We ran r²SCAN+rVV10 on a Cl atom (in Cl2Hf; bonded to Hf, and to Hf of the surface) of the adsorbed product of the step O-H* + O-HfCl3* → (O)2HfCl2* + HCl (earlier: HfCl4 binds at O-H and loses Cl as HCl) on am-HfO2 with a surface OH concentration of 6.7 per nm² (coverage 0.84 per nm²) (remark: one small patch, and a learned potential made the glass; the product may have lower forms) and found that its interatomic distance between bonded Cl and Hf atoms is 2.57 angstrom, its adsorbate–substrate bond distance d(Cl–Hf) is 2.71 angstrom and its height relative to the topmost heavy atom of the surface before adsorption is -0.6 angstrom.